Computed values

## the reaction Ru(chd)(CO)3* → Ru(cyclo[CH2CHCHCHCHCH])(CO)3* + H* on Ru(0001) precovered with 10.1 O per nm², 1.59 nm² cell, chd: 1,3-cyclohexadiene
r2SCAN+rVV10//rev-vdW-DF2 results
remark: the same calculation in rev-vdW-DF2 missed its lab check on clean surfaces' barriers; the clean surface's cell may differ in width; it binds differently on the clean surface
change in apparent activation energy relative to the clean surface, both measured from the gas phase: 3.38 eV

## (Al, Ta) co-doped monoclinic HfO₂ (P21/c) with 3.12% Al and 3.12% Ta on the cation sites, no applied stress, one SQS realization with cell contents Hf₃₀AlTaO₆₄
r2SCAN+rVV10 results
ECN of Al: 5.6
mean bond length at Al sites: 1.963 Å
ECN of Hf: 6.7
mean bond length at Hf sites: 2.123 Å
ECN of Ta: 6.5
mean bond length at Ta sites: 2.038 Å

## amorphous InGaZnO4 of low density (5.53 g/cm³), Zn atom (bonded to 4 O; 3.72 Å from the defect) at interstitial H (charge +1; as a hydroxyl; nearest metals In at 2.6 Å, In at 2.6 Å, Ga at 2.8 Å, Zn at 3.1 Å and In at 3.1 Å)
r²SCAN results
remark: such values missed their lab check; a learned potential made the glass; includes a lasting rearrangement of the glass
C_Q (e²qQ/h) of ⁶⁷Zn: -22.1 MHz
quadrupolar asymmetry: 0.30

## HfSiO4 in I41/amd, vacancy of Si, charge -3, spin 1/2, about Cs symmetry, nucleus: Hf with 8 O at 1.97 to 2.42 Å, 2.13 Å from the atom with the most spin
PBEsol on HSE06 geometries results
remark: this charge is never the stable one
Voronoi spin population of the atom: -0.006 electrons

## hexagonal 2H-WSe₂ (P63/mmc) with W sites 3.12% occupied by Ta (5.0×10²⁰ dopants/cm³), layered bulk, neutral dopants in a periodic supercell, undoped r2SCAN+rVV10 lattice parameters, without SOC
TASK on r2SCAN+rVV10 geometries results
remark: the same calculation in HSE06 missed its lab check
optical hole mass with E_F shifted rigidly in the undoped host bands to give the same hole count: 0.836 mₑ
unscreened intraband plasma energy ħω_p of the dopant-free host with the Fermi level rigidly shifted to the same hole density: 0.912 eV

## c-Si, (Au_Si–In_Si) defect complex, overall spin moment 1 μB when the defect charge is -1, 0 μB when it is -2
DD-r2SCAN results
remark: such values missed their lab check
free-to-bound emission linewidth at 0 K (hole capture in charge state -2): 0.10 eV

## interstitial H near the pseudomorphic Al₀.₂₅Ga₀.₇₅N/GaN(0001) interface, 5.0 Å into the Al0.25Ga0.75N from interface 1, the Ga face, (0001), of GaN against Al0.25Ga0.75N, bonded to 1 N at charge +1, bonded to 1 Al + 2 Ga at charge -1
HISS results
remark: one site in one model; one charge is only metastable; the same calculation in HSE06 missed its lab check
thermodynamic charge-state transition energy (+1/0) from the valence band top of GaN: 4.15 eV

## gaseous WBr5, 10 Pa in N₂ diluent (100 Pa)
unimolecular rate theory on PBE0-D3(BJ) results
remark: the same calculation in ωB97M-V missed its lab check on main-group rates; spin-orbit coupling is treated only roughly
log10 of the upper-bound overall first-order rate of one-step unimolecular decomposition in s⁻¹ at 100 °C: -11.0
log10 of the upper-bound overall first-order rate of one-step unimolecular decomposition in s⁻¹ at 200 °C: -5.3
log10 of the upper-bound overall first-order rate of one-step unimolecular decomposition in s⁻¹ at 300 °C: -1.8
log10 of the upper-bound overall first-order rate of one-step unimolecular decomposition in s⁻¹ at 400 °C: 0.4
temperature at which the upper bound on the total single-step unimolecular decomposition rate constant reaches 0.01 s⁻¹: 295 °C

## adsorbate-free Mo(110), Si atom (in ClSi; bonded to Cl, and to 4 Mo of the surface) of reacted SiCl4 (split into ClSi (on Mo) and 3 × Cl (on Mo)), surface coverage 0.89 nm⁻²
PBEsol ΔSCF on r2SCAN+rVV10 geometries results
remark: not checked against measurements; other products may be lower
Si 2p3/2 binding energy shift relative to Si bonded to 4 Cl in gas-phase SiCl₄, with the work function of the adsorbate-free surface added: -5.92 eV

## otherwise H-covered 4H-SiC(000-1) with bilayer steps, reaction H(g) + CH3* → CH2* + H2(g) (abstraction by a radical) at a surface Si atom at a step's edge, a neighbouring Si bears H, 2.62 nm² cell
ωB97M-V//r2SCAN+rVV10 results
remark: not checked against measurements
binding energy before reaction (negative if bound): 0.04 eV
reaction energy ΔE, separated reactants → separated products: -0.13 eV
E(adsorbed products) − E(separated reactants), before desorption: -0.19 eV
desorption energy of the volatile product: 0.05 eV

## monoclinic HfO₂(001) after amination, with 3.8 bridging NH₂ and 3.8 bridging OH per nm², etch step *Hf + *OH + HF(g) → *Hf-F + H2O(g) (HF turning OH into H2O), cell area 1.06 nm²
transition-state theory on RPBE//r2SCAN+rVV10 results
remark: not checked against measurements; the products lie above the transition state; the surface is metastable, as it has a lower form
log10 of the rate per empty site in s⁻¹ for gas-phase reactant at 1 Torr crossing the barrier at 250 °C: 0.6
log10 of the rate per empty site in s⁻¹ for gas-phase reactant at 1 Torr crossing the barrier at 600 °C: 1.1

## formation of SiN(C(CH₃)(NCH(CH₃)₂))(CH(CH₃)₂)* and H* from SiHN(C(CH₃)(NCH(CH₃)₂))(CH(CH₃)₂)* on the (0001) surface of cobalt
RPBE//rev-vdW-DF2 results
remark: not checked against measurements
ΔE_r (each adsorbed species calculated separately): -0.36 eV

## aqueous Ti–N bond cleavage by HF and H₃O⁺ in the Ti(OH)₃-NHTi(OH)₃ cluster model of an oxidized titanium nitride surface, with 3 extra waters treated explicitly, 1 mol L⁻¹ preassembled etchant, metal first coordinates the incoming group
ωB97M-V/SMD//B3LYP-D4 results
remark: this method missed its lab check; includes the metal's uptake of water; the metal may hold too few waters; forms with a further bridge, which can be much lower, were left out
free energy of the pre-reaction complex with respect to the isolated reactants at 25 °C: -58.1 kJ/mol
activation free energy from the separated reactants to the first transition state (Ti–F bond formation) at 25 °C: -44.8 kJ/mol
ΔG of the intermediate vs. separated reactants (bond intact, new ligand other than H2O on the metal, 25 °C): -95.9 kJ/mol
ΔG‡(TS2) with respect to the separated reactants for Ti–N bond scission at 25 °C: -75.0 kJ/mol
free energy of the product complex with respect to the isolated reactants at 25 °C: -148.9 kJ/mol

## Si(110) with an overlayer of SiO₂, Si atom (bonded to 4 O at 1.59 to 1.81 Å; 3.1 Å from the defect's centre; 5.0 Å into the amorphous SiO2 from the interface) at a Si dangling bond (backed by three O) (charge +1; 4.0 Å into the amorphous SiO2 from the interface) in a stack
HSE06 ΔSCF results
remark: atoms' shifts narrowly missed their lab check; one small model of the interface; atoms move off their sites; the frozen core made Si's shifts 12% too large in test molecules; includes this model's interface dipole
Si 2p core-level binding-energy shift ΔE_B from the average peak position inside the pristine silicon: 5.44 eV

## organosilicate glass (SiCOH) with one methyl group to three Si (modelled as Si30C10O55H30), reaction Si-CH3 + NH3 → Si-NH2 + CH4 of one molecule with one Si-CH3 bond, at one 1.83 Å bond picked for a low transition state, with the attacked Si bonded to 3 O and 1 C, and the leaving C to 3 H and 1 Si at angles of 110°, 111° and 112° to the bond, with the molecule beside it, before it reacts
r2SCAN+rVV10 results
remark: the glass is a bond-switching model
atoms-in-molecules (AIM) charge on the Si undergoing attack: 3.15 e
net atomic charge of the leaving C from Bader analysis: -0.66 e
Bader charge of the molecule-derived N: -1.30 e
Bader charge of the transferred hydrogen: 0.44 e

## alpha-cristobalite SiO₂ (101) surface, single silanol coverage 4.9 /nm², reaction O-SiMe3* + MoO2Cl2 → O-MoO2Cl* + SiMe3Cl (inhibitor's displacement; following O-H* + SiMe3(NMe2) → O-SiMe3* + HNMe2; the grafted Si is bonded to one O of the surface), surface supercell of 1.63 nm²
transition-state theory on rev-vdW-DF2//r2SCAN+rVV10 results
remark: not checked against measurements
log10(k/s⁻¹) from the adsorbed state at 300 °C: -6.2
log10(k/s⁻¹) from the adsorbed state at 400 °C: -3.7

## Al1 Ti1 in P4/mmm, freestanding [110]-oriented nanowire, 0.6 nm in diameter,, indices of the four-atom cell, 5 atoms per repeat, as Al3Ti2
r²SCAN results
remark: this method missed its lab check on elements' work functions; magnetic here, unlike the bulk, perhaps spuriously
WF: 4.20 eV

## an isolated pair of neutral Ar and Co atoms, lowest electronic state found, spin-unrestricted
scalar-relativistic r2SCAN results
N_α − N_β at R = 0.5 Å: 1
N_α − N_β at R = 0.6 Å: 1
N_α − N_β at R = 0.7 Å: 1
N_α − N_β at R = 0.8 Å: 1
N_α − N_β at R = 0.9 Å: 1
N_α − N_β at R = 1 Å: 1

## the fcc Ir(111) / 11 atomic planes of Ta-terminated rock-salt TaN(111) / fcc Ir(111) junction, listed from the bottom up, matched at 4:3:4 surface cells, strained by up to 0.7%, each crystal's close-packed rows turned from the last one's by 30° then 30°, the two leads twinned
r²SCAN results
remark: an idealized interface
lower Ir/TaN interfacial interlayer spacing: 2.22 Å
shortest Ir–N interatomic distance at the lower Ir/TaN interface: 3.56 Å
shortest Ir–Ta interatomic distance at the lower Ir/TaN interface: 2.47 Å

## amorphous Ta2O5, reaction Ta-O + H2 → Ta-H + H-O of one molecule with one Ta-O bond, at one 1.92 Å bond picked for a low transition state, with the attacked Ta bonded to 5 O, and the leaving O to 2 Ta at an angle of 132° to the bond
r2SCAN on r2SCAN+rVV10 geometries results
remark: barely checked against measurements; a learned potential made the glass; probably about 0.2 eV too low, to judge by coupled cluster on molecules; the search is unsure in glasses with a metal; reducing the cations instead may be far more favourable; the attacked bond doesn't fully break
saddle-point energy (isolated molecule + pristine glass taken as zero): 1.13 eV
transition-state energy above the molecule's lowest state beside the bond: 0.89 eV

## Cd1 Te1 in F-43m, shear displacement of 1/2[1-10] across the (111) slip plane, shuffle set, normal strain of −3% (negative = compressive), energies as enthalpies at that constant normal stress
r²SCAN results
remark: not checked against measurements
γ_usf with in-plane atomic positions held fixed and relaxation along the plane normal: 471 mJ/m²
fraction of the full slip at which the generalized stacking fault energy peaks, relaxed only along the normal: 0.5
τ_max (relaxed only along the normal): 3.54 GPa

## amorphous Si3N4 with 4.3 NH2 and 4.3 NH per nm², reaction N-H* + HfCp(NMe2)3 → N-Hf(C5H5)(NMe2)2* + HNMe2 (HfCp(NMe2)3 = (cyclopentadienyl)tris(dimethylamido)hafnium) at a full inhibitor layer of butylamine (bound by BuNH2 → C4H11N*; 1.7 per nm²), 1.16 nm² cell, gas at 10 Pa
transition-state theory on optB88-vdW//r2SCAN+rVV10 results
remark: not checked against measurements; an unconfirmed saddle; its edge-sharing tetrahedra may be unusually reactive; one patch of a glass that a learned potential made; the slab has a lower form; with estimated vibrations
log10(k/s⁻¹) from the adsorbed state at 250 °C: -0.3

## gas-phase reaction Si(nBu)(NMe2)3 → SiH(NMe2)3 + C4H8, C4H8: 1-butene
PBE0-D3(BJ) results
imaginary frequency of the transition state (absolute value): 411 cm⁻¹
C···H separation in the TS structure for the bond undergoing scission: 1.878 Å
Si···C separation in the TS structure for the bond undergoing scission: 2.269 Å
interatomic distance between silicon and hydrogen in the transition state, for the bond that forms: 1.572 Å

## amorphous In-Zn oxide (In:Zn = 2:1), O atom (bonded to 3 In and 1 Zn; 3.18 Å from the defect) at an O vacancy (charge +2; the missing O was bonded to 3 In; nearest metals In at 2.2 Å, In at 2.2 Å, In at 2.8 Å, In at 3.3 Å and In at 3.6 Å)
LAK on r2SCAN geometries results
remark: such values missed their lab check; a learned potential made the glass; includes a lasting rearrangement of the glass
oxygen-17 quadrupolar coupling C_Q: -1.75 MHz

## zinc-blende Ge₀.₅Si₀.₅ in F-43m, point defect Sn_Ge, ordered model, charge q = 0, n_def = 1×10²⁰ cm⁻³
HSE06 (partly with r2SCAN force constants) + T-matrix and Boltzmann transport results
remark: the same calculation in r2SCAN missed its lab check; the real, disordered material conducts heat much less well
average defect scattering rate of 0.5 THz phonons from the force-constant difference alone: 0.00071 ns⁻¹
average defect scattering rate of 1 THz phonons from the force-constant difference alone: 0.011 ns⁻¹
average defect scattering rate of 1.5 THz phonons from the force-constant difference alone: 0.066 ns⁻¹
average defect scattering rate of 2 THz phonons from the force-constant difference alone: 0.36 ns⁻¹
average defect scattering rate of 3 THz phonons from the force-constant difference alone: 12 ns⁻¹
average defect scattering rate of 4 THz phonons from the force-constant difference alone: 8.8 ns⁻¹

## gas-phase reaction Ir(acac)(C4H6) → Ir(acac) + butadiene, C4H6: butadiene, acac: acetylacetonato
a collision-limit estimate on CCSD(T)//PBE0-D3(BJ) results
remark: not checked against measurements
upper bound on log10(k∞/s⁻¹) at 200 °C: -25.2
upper bound on log10(k∞/s⁻¹) at 300 °C: -17.3
upper bound on log10(k∞/s⁻¹) at 400 °C: -11.8

## *CHC → *C2 + *H over Pt(111)
r2SCAN+rVV10//rev-vdW-DF2 results
remark: not checked against measurements
ΔE_r (each adsorbed species calculated separately): 0.73 eV

## gas-phase reaction Rh(allyl)(CO)3 → Rh(allyl)(CO)2 + CO
ωB97M-V//PBE0-D3(BJ) results
remark: not checked against measurements
bond dissociation enthalpy (BDE) at 298 K: 29.5 kJ/mol
Gibbs free energy of reaction at 298 K and 1 bar: -14 kJ/mol
Gibbs free energy of reaction at 500 K and 1 bar: -45 kJ/mol
Gibbs free energy of reaction at 700 K and 1 bar: -75 kJ/mol

## W5Si3 in I4/mcm, Si vacancy
PBEsol results
remark: the same calculation in r2SCAN missed its lab check on diffusion in compounds
effective defect formation energy in the stoichiometric compound at 300 °C: 0.88 eV

## CoAl in Pm-3m, free-standing 1.2 nm thick (110) film, 6 atomic layers, with 8.9 N atoms/nm² adsorbed in an ordered layer on the top face, 300 K, current along [001]
r2SCAN on rescaled PBEsol geometries results
remark: not checked against measurements
Sharvin conductance per width G_Sh/W at a Fermi-level offset of -0.2 eV: 9.62 G₀/nm
Sharvin conductance per width G_Sh/W at a Fermi-level offset of -0.1 eV: 8.59 G₀/nm
Sharvin conductance per width G_Sh/W at a Fermi-level offset of +0.1 eV: 7.51 G₀/nm
Sharvin conductance per width G_Sh/W at a Fermi-level offset of +0.2 eV: 7.71 G₀/nm

## gas-phase abstraction Nb((CH3)3CN)(N(CH3)2)3 + H → Nb(CH3C(CH2)(CH3)N)(N(CH3)2)3 + H2
ωB97X-D3(BJ) results
internuclear separation of the reacting C–H bond in the first reactant: 1.10 Å
Mayer bond index for the C-H bond that reacts in the first reactant: 0.96
Hirshfeld charge of Nb in the first reactant: 0.78 e
Hirshfeld partial charge on C at the reaction center of the first reactant: -0.12 e

## cyclo[CH(SiH2)CHCHCHCH] adsorbed on Mo/Si-terminated tetragonal MoSi2(110)
rev-vdW-DF2 results
remark: this method missed its lab check
ΔE_form with SiH₄, CH₄ and H₂ gases as the energy reference: 3.66 eV